DFT results

| Formula | Functional | Remark | Nearest-neighbour Cu–Cu spacing (minimum) [Å] |
|---|---|---|---|
| Σ11 (77-1)/(-5-57)[1-10] asymmetric tilt grain boundary in fcc Cu | r2SCAN | a lower structure may exist; may depend on the cell's size | 2.34 |